According to r²SCAN on PBEsol geometries, random vacancies on the Al sublattice of rhombohedral Al5Mo [R-3c] (defect-to-lattice-site ratio 6.2:100, corresponding to 8% of the aluminum positions) (remark: many defects may have changed form on relaxing) has a rough share of the projected density of states at the Fermi level (on Al) of 20 % and a rough share of the projected density of states at the Fermi level (on Mo) of 80 %.